First-principles data

When Zn incorporated on the In sublattice (Zn_In) in zinc-blende AsIn (charge state -1) is calculated with PBEsol (remark: its small supercell probably lowers the symmetry; the host's gap nearly or wholly closes in this functional), the force constant k of the Zn–As stretch (4 nearest As atoms) is 3.8 eV/Å².